Task: estimate the r2SCAN+rVV10 result for Fm-3m MgSe (100) with a Fm-3m ScS (100) overlayer (remark: this method failed a lab check: work of separation).
Answer: ideal work of separation 0.438 J m⁻²

Task: estimate the r2SCAN+rVV10 result for Fm-3m SrF2 (111) with a P63/mmc InSe (0001) overlayer.
Answer: ideal work of separation 0.307 J m⁻², shortest interatomic distance across the interface 3.42 Å and interface dipole Δ -0.150 eV

Q: What does r2SCAN+rVV10 give for P4mm BaTiO3 (100) with a F-43m ZnTe (100) overlayer?
A: The ideal work of separation is 0.646 J m⁻², the shortest interatomic distance across the interface is 2.06 Å and the interface dipole Δ is 0.926 eV.

Q: What does r2SCAN+rVV10 give for P4/mbm Hf3Si2 (100) with a Fm-3m Co (100) overlayer?
A: The ideal work of separation is 4.10 J m⁻², the shortest interatomic distance across the interface is 2.37 Å and the interfacial contact potential is 0.509 eV.